{"compound": "Ga2AsP(112) [zincblende (110)] grown on YF3(010)", "method": "r2SCAN+rVV10 with HSE06 band edges", "valence offset (film less substrate) [eV]": 5.72, "conduction offset (film less substrate) [eV]": -2.84}
{"compound": "Pt3Ge2(100) grown on Si2CN4(100)", "method": "r2SCAN+rVV10", "remark": "this method failed a lab check: work of separation", "work of separation [J/m²]": 1.42}
{"compound": "TcP3(100) grown on AlGaN2(010) [wurtzite (10-10)], coincidence cell 3", "method": "r2SCAN+rVV10 with HSE06 band edges", "valence offset (film less substrate) [eV]": 1.92, "conduction offset (film less substrate) [eV]": -1.52}
{"compound": "SrTiO3(110) grown on CdP2(100)", "method": "r2SCAN+rVV10 with HSE06 band edges", "valence offset (film less substrate) [eV]": -2.58, "conduction offset (film less substrate) [eV]": -1.36}
{"compound": "vertical SnS2/BiOBr heterostructure of monolayers", "method": "HSE06 with r2SCAN's spin-orbit shift", "computed lower sheet's gap [eV]": 3.08, "computed upper sheet's gap [eV]": 2.46}
{"compound": "interface between RuSi3 and a-HfSiO4", "method": "r2SCAN with HSE06 band edges", "remark": "a learned potential made the glass; doubtful", "hole barrier [eV]": 4.35}
{"compound": "rhombohedral NaOCN", "space_group": "R3m", "method": "GLLB-SC", "computed excess of the least direct gap over the band gap in GLLB-SC [eV]": 0.14}
{"compound": "MgS(100) grown on CaTiO3(001)", "method": "r2SCAN+rVV10 with HSE06 band edges", "valence offset (film less substrate) [eV]": 2.11, "conduction offset (film less substrate) [eV]": 2.02}